Calculated properties

MVS run on In₃GaTe₂Se₂ [Pm] finished: electron effective mass m* = 0.27 m_0
r²SCAN run on V₄CuAgGa₂ [Pm] finished: electronic DOS in a window of about ±0.4 eV centered on the Fermi energy = 0.660 states/eV per atom, Voigt–Reuss–Hill shear modulus = 58.43 GPa, Young's modulus (Voigt–Reuss–Hill average) = 155.4 GPa, formation energy referenced to the P21/m phases of V₂CuGa and V₂AgGa = 13.14 meV per atom, Hill-averaged Poisson ratio = 0.330, longitudinal wave speed c_L in a polycrystal = 5.482 km s⁻¹
r²SCAN run on SnGeS₃ [P2₁/c], two-dimensional structure, 1L finished: electron effective mass m* = 0.51 m_0
PBEsol+U run on (101̄0)-oriented Ag₂CrO₂ surface [P3̄m1], t_film = 7.6 Å finished: calculated VBM–CBM gap = 0.00 eV
HSE06 run on In4GaPSb4 [Cm] finished: calculated largest eigenvalue gap in the neighborhood of the Fermi level = 0.327 eV, calculated ε(lowest unoccupied) − ε(highest occupied) = 0.327 eV
r²SCAN+rVV10 run on CdSnO2 [Pmm2], neutral Cd-on-Sn antisite (site 1 of 2), 24-atom cell, from the pure elements (remark: doubtful: it includes the strain energy of another functional's geometry) finished: energy of formation = 1.43 eV
LDA run on K₂LiGaAs₂ [Cmce] (remark: doubtful: it includes the strain energy of another functional's geometry) finished: formation energy from the elements = -0.68 eV/atom
SevenNet-0 (machine-learned potential) run on MgHgSi2As4 [Ama2] finished: formation energy from the elements = -0.11 eV/atom
HSE12 run on ScNi4Zn [F-43m], neutral Ni vacancy, 24-atom cell finished: electronic DOS in a window of about ±0.4 eV centered on the Fermi energy = 0.382 states/eV per atom
GGA-PBEsol run on In3Ga2PSb4 [R3m], (11-20) surface, 8.8 Å film finished: surface energy γ = 0.36 J/m2
r²SCAN run on CdHg₆ZnS₈ [P4̄2m], Zn_Hg⁰ defect (site 3 of 3), 32-atom supercell, elemental reference states finished: energy of formation = -1.30 eV
r²SCAN run on (010)-oriented Ta₅Co surface [Cmmm], t_film = 13.3 Å finished: surface energy γ = 2.69 J/m2
HSE06 run on TiPtS₄ [I4₁md] (remark: doubtful: it includes the strain energy of another functional's geometry) finished: formation energy from the elements = -0.66 eV/atom
r²SCAN run on La₃Y₂LuO₉ [P3m1] finished: formation energy from the elements = -3.49 eV/atom
r²SCAN+rVV10 run on Ba₄Mg₂RhCu [P6̄m2] finished: electronic DOS in a window of about ±0.4 eV centered on the Fermi energy = 0.827 states/eV per atom
HSE06 run on Na₂SnBr₄ [Cmmm], In_Sn defect, 1/4 substitution finished: calculated largest eigenvalue gap in the neighborhood of the Fermi level = 1.153 eV, calculated ε(lowest unoccupied) − ε(highest occupied) = 0.815 eV, total magnetic moment per cell = 1 μ_B, maximum local spin moment = 0.404 μ_B